We ran WC on the (001) face of KBr3 (potassium tribromide) (P-1, no. 2) (14.0 Å thick) and found that its IP is 5.9 eV.